Simulation summary

Crystal; System; Method; Remark; Relative energy with respect to the ferroelectric Pca2_1 film [meV per formula unit]
Ca-substituted polar orthorhombic HfO2 with Ca on 6.25% of cation sites and 3.12% of the O sites vacant to compensate it; +2% biaxial strain relative to the polar phase's (001) plane, lowest-energy orientation for this phase, one Hf30Ca2O62 SQS cell; HSE06 on r²SCAN+rVV10 geometries; not checked against measurements; -13.6